Simulation summary

[HSE06] wurtzite AlN (P63mc), Au on Al's site, charge +2, spin 1, about C3v symmetry, nucleus: Al with 4 N at 1.86 to 1.92 Å, 1.92 Å from the atom with the most spin, mean of 3 alike (remark: the sign means little, as η is near 1): ²⁷Al quadrupolar coupling constant = 7.24 MHz, electric field gradient asymmetry parameter = 0.93
[PBEsol on HSE06 geometries] alpha-aluminum oxide (#167), Zr-La pair (Zr_Al–La_Al), charge -1, spin 1, about C1 symmetry, nucleus: Al with 6 O at 1.83 to 2.03 Å, 3.53 Å from the atom with the most spin: ²⁷Al quadrupolar coupling constant = -7.66 MHz, ∫(ρ↑ − ρ↓) dV over the atom's Voronoi cell = 0.006 electrons